First-principles data

AM05 run on FeB-type MnB (Pnma) finished: magnetic moment per atom = 0.86 μ_B/atom; vs lab value: saturation moment per atom = 0.96 μB (extrapolated to 0 K)